When Ta on Si's site at the Si core of the basal 90° Shockley partial in SiC [P63mc] (4H polytype, Burgers vector 1/3⟨1-100⟩, line along ⟨11-20⟩, glide plane (0001), core structure: glide set, with the single-period reconstruction, one defect per 12.3 Å of line) is calculated with HSE06 on r²SCAN geometries (remark: the same calculation in r2SCAN missed its lab check in Si), the defect–dislocation binding energy for q = +1, positive for attraction is 0.82 eV and the defect–dislocation binding energy for q = 0, positive for attraction is 1.32 eV.